tetragonal Si3Ge [P-4m2]
functional: DFT (LDA)
highest Gamma-point phonon wavenumber of the calculated cell: 490.5 cm^-1
ΔE_mix vs. Fd-3m Ge and Fd-3m Si: 11.91 meV/atom